compound & space group & case & theory & ionization potential [eV] \\
\hline
Ca$_{2}$PF (010) surface & Pmmn & 8.5-Å-thick slab & HSE12s & 2.31 \\